Calculated properties

HSE06 on r2SCAN+rVV10 geometries gives HfO$_2$ (Pca2₁) doped with Ce at 6.25% of the cation sublattice (polar-phase (001) in-plane lattice, ε$_∥$ = +2%, this phase in its lowest-energy epitaxial orientation, single quasirandom Hf$_{30}$Ce$_2$O$_{64}$ supercell) (remark: not checked against measurements) a highest filled level relative to the polar Pca21 film's (aligned at the anions) of -0.01 eV and a lowest empty level relative to the polar Pca21 film's (aligned at the anions) of 0.06 eV.